Calculated properties

1. CsRbSnF6 (P3m1): DFT-PBE (remark: doubtful: it includes the strain energy of another functional's geometry) formation energy -2.74 eV per atom
2. Li3Ga2AlSO5 (P1): WC formation energy -2.05 eV per atom
3. MgZnBiSbN4 (I-4m2, No. 119): DFT-PBEsol formation energy 0.25 eV per atom
4. Hf2TiGeO8 (P2, No. 3): MACE-MPA-0 (machine-learned potential) formation energy -3.07 eV per atom
5. Al3InBP5 (Cm, No. 8): DFT-r2SCAN formation energy -0.47 eV per atom
6. tetragonal rutile tin(IV) oxide: r2SCAN+D3(BJ) formation energy -1.93 eV per atom [experimental value: formation enthalpy -581 kJ/mol (tetragonal, 293 K)]
7. TaWS4 (Cm, No. 8): DFT (LDA) formation energy -1.22 eV per atom
8. FeSi (P63/mmc): DFT-PBE formation energy -0.32 eV per atom [experimental value: FeSi (P213): formation enthalpy -18.8 kcal/mol (293 K, aluminium solution calorimetry)]